Simulation summary

When the (110) surface of zinc-blende InBi (11.9 Å thick film) is calculated with DFT-PBEsol (remark: doubtful), the density of states within about 0.2 eV of the Fermi level is 0.040 states/eV per atom. When the (111) surface of L12 TiCo3 in Pm-3m (8.2 Å thick film) is calculated with DFT-PBE, the density of states within about 0.2 eV of the Fermi level is 1.030 states/eV per atom, the spin polarisation near the Fermi level is -52.09 % and the largest spin moment on one atom is 1.301 μB. When the (001) surface of beta-NiH (9.2 Å thick film) is calculated with DFT-PBE (remark: doubtful), the density of states within about 0.2 eV of the Fermi level is 0.541 states/eV per atom. We ran DFT-PBE on the (10-10) surface of PdTe2 in P-3m1 (10.6 Å film) (remark: doubtful) and found that its density of states within about 0.2 eV of the Fermi level is 0.324 states/eV per atom. We ran DFT-r2SCAN on rhombohedral In5N2P3 in R3m and found that its density of states within about 0.2 eV of the Fermi level is 0.073 states/eV per atom. We ran DFT-PBE on the (10-10) surface of hexagonal indium telluride InTe in P63/mmc (15.0 Å thick film) (remark: doubtful) and found that its density of states within about 0.2 eV of the Fermi level is 0.356 states/eV per atom. When the (0001) surface of rhombohedral W-Mo compound W3Mo in R-3m (5.5 Å thick film) is calculated with DFT-r2SCAN, the density of states within about 0.2 eV of the Fermi level is 0.838 states/eV per atom. We ran DFT-PBEsol on ZrTiNbN3 in Imm2 and found that its density of states within about 0.2 eV of the Fermi level is 0.401 states/eV per atom.